Calculated properties

[r2SCAN meta-GGA] Y3Ir3Si (space group C2/m, monoclinic): volumetric mass density = 10.17 g/cm3, E_compound − E_competing phases = 50 meV per atom, cohesive energy = 6.44 eV/atom, DOS at the Fermi level = 0.44 per eV per atom
[r2SCAN meta-GGA] Pt8Ag14F (space group P2/m, monoclinic): magnetic moment = 0.00 Bohr magnetons per atom
[r²SCAN+U] Ca4Ni3V(P2O7)4 (space group P1): modulus of rigidity = 35 GPa, Young's modulus (Y) = 92 GPa
[r2SCAN meta-GGA] CsBeScSe3 (space group Cmcm): volumetric mass density = 4.36 g/cm3, E_compound − E_competing phases = -36 meV per atom, cohesive energy = 4.26 eV/atom
[r2SCAN meta-GGA] ordered RhIn0.5Ga0.5 (space group Fm-3m, cubic): modulus of rigidity = 34 GPa, Young's modulus (Y) = 96 GPa
[r2SCAN meta-GGA] CuPSe (space group Pbcn, orthorhombic): magnetic moment = 0.00 Bohr magnetons per atom
[r2SCAN meta-GGA] Sc2InGa2 (space group P4/mbm, tetragonal): mean energy for a set of vacant lattice sites = 1.43 eV
[r²SCAN+D4] MoTeSe (space group P-3m1, trigonal): formation energy per atom = -0.51 eV/atom